First-principles data

## Cd4SnS3Se2 (space group Imm2, No. 44)
DFT-r2SCAN results
minimum optical phonon frequency ω_min at the Γ point (imaginary modes negative): 28.59 1/cm

## AgInTe2O8 (space group C2/m, No. 12), (001) in-plane biaxial strain of +3%
DFT-HSE06 results
minimum optical phonon frequency ω_min at the Γ point (imaginary modes negative): 33.19 1/cm

## Hf2SnS6 (space group P-3m1)
rVV10 results
minimum optical phonon frequency ω_min at the Γ point (imaginary modes negative): 19.79 1/cm

## ZrTaMo2Ge2 (space group P4mm, No. 99)
PET-OMat-S (machine-learned potential) results
minimum optical phonon frequency ω_min at the Γ point (imaginary modes negative): 83.45 1/cm

## TiZrGe2As2 (space group P4mm)
DFT-PBEsol results
minimum optical phonon frequency ω_min at the Γ point (imaginary modes negative): 100.4 1/cm

## Sc3In3Al2N8 (space group P2/m, No. 10), -3% strain applied along the [010] axis
DFT-PBEsol results
minimum optical phonon frequency ω_min at the Γ point (imaginary modes negative): 77.29 1/cm
ε∞ (isotropic average): 8.422
isotropically averaged refractive index n(λ → ∞): 2.902

## In2SbTe (space group P4/mmm, No. 123)
DFT-r2SCAN results
minimum optical phonon frequency ω_min at the Γ point (imaginary modes negative): 30.43 1/cm
basal-plane resistivity due to electron-phonon scattering at 300 K: 22.65 μΩ cm
c-axis ρe-ph at 300 K: 19.51 μΩ cm
electron-phonon interaction constant lambda: 0.615
electron MFP at 300 K: 8.838 nm

## CaPdLiZn (space group R3m, No. 160)
DFT-PBEsol results
minimum optical phonon frequency ω_min at the Γ point (imaginary modes negative): 81.70 1/cm
basal-plane resistivity due to electron-phonon scattering at 300 K: 17.74 μΩ cm
c-axis ρe-ph at 300 K: 28.48 μΩ cm
electron-phonon interaction constant lambda: 0.508
electron MFP at 300 K: 6.338 nm

## SnHf2SiO8 (space group P2/m)
MACE-MPA-0 (machine-learned potential) results
minimum optical phonon frequency ω_min at the Γ point (imaginary modes negative): -216.3 1/cm

## Ba2Zn2SiPb (space group P-6m2, No. 187), +1.5% [1-100]/[11-20] shear strain
PET-OMat-S (machine-learned potential) results
minimum optical phonon frequency ω_min at the Γ point (imaginary modes negative): 15.29 1/cm

## Al4N3As (space group P3m1, No. 156), 3 GPa
DFT-r2SCAN results
minimum optical phonon frequency ω_min at the Γ point (imaginary modes negative): 25.57 1/cm

## GaAlB2P4 (space group Amm2, No. 38)
DFT-r2SCAN results
minimum optical phonon frequency ω_min at the Γ point (imaginary modes negative): 113.8 1/cm
lattice thermal conductivity (κxx + κyy + κzz)/3 at 300 K: 64.67 W/(m·K)
average κL at 300 K (isotopically pure): 68.41 W/(m·K)

## Mg2HgZn2Te5 (space group R3m, No. 160), 2 GPa
DFT-PBEsol results
minimum optical phonon frequency ω_min at the Γ point (imaginary modes negative): 13.22 1/cm

## HfZrS3Te (space group P3m1, No. 156), (0001) in-plane biaxial strain of +0.75%
rVV10 results
minimum optical phonon frequency ω_min at the Γ point (imaginary modes negative): 25.01 1/cm

## HfZrAuZn (space group P4mm, No. 99)
DFT-PBEsol results
minimum optical phonon frequency ω_min at the Γ point (imaginary modes negative): 86.77 1/cm

## HfCo3 (space group Pm-3m, No. 221)
DFT-PBEsol results
minimum optical phonon frequency ω_min at the Γ point (imaginary modes negative): 126.2 1/cm

## hexagonal palladium monotelluride
DFT-HSE06 results
minimum optical phonon frequency ω_min at the Γ point (imaginary modes negative): 77.63 1/cm

## TiTaCu (space group P4/nmm, No. 129), 9 GPa
DFT-PBEsol results
minimum optical phonon frequency ω_min at the Γ point (imaginary modes negative): 104.9 1/cm

## BaCo2Sn2 (space group I4/mmm)
DFT-r2SCAN results
minimum optical phonon frequency ω_min at the Γ point (imaginary modes negative): 77.31 1/cm

## Hg2GeTe4 (space group I-4, No. 82), +3.38% [001]/[100] shear strain
rev-vdW-DF2 results
minimum optical phonon frequency ω_min at the Γ point (imaginary modes negative): 31.22 1/cm

## KLi2SbS4 (space group I-42m, No. 121)
DFT-HSE06 results
minimum optical phonon frequency ω_min at the Γ point (imaginary modes negative): 88.50 1/cm

## zircon gadolinium vanadate
DFT-HSE06 results
minimum optical phonon frequency ω_min at the Γ point (imaginary modes negative): 101.7 1/cm

## B6Ge (space group R-3m, No. 166)
DFT-HSE06 results
minimum optical phonon frequency ω_min at the Γ point (imaginary modes negative): 155.6 1/cm

## Ni2Ag2SnSb (space group P4mm)
DFT-r2SCAN results
minimum optical phonon frequency ω_min at the Γ point (imaginary modes negative): 65.83 1/cm